DFT results

Compound & Theory & Nearest-neighbour N_ads–Ru_surf distance [Å] & Intra-adsorbate C–H bond length [Å] & Intra-adsorbate C–N bond length [Å] \\
\hline
CH3N adsorbed on Ru(0001) & rev-vdW-DF2 & 2.01 & 1.10 & 1.46 \\